First-principles data

When Cu2SnS3 (space group Imm2) (+2% biaxial strain in the (001) plane, other dimensions held) is calculated with DFT (r2SCAN), the density of states N(E) averaged over approximately E_F ± 0.2 eV is 0.057 states/eV per atom, the energy difference ΔE with respect to the unstrained lattice is 7.708 meV atom⁻¹ and the ⟨σ_∥⟩ (tension positive) is 2.945 GPa.
When Ti3Cu2 (space group I4/mmm) (at 8 GPa) is calculated with PET-OMAD-S (machine-learned potential), the atomic volume is 13.6 A^3/atom.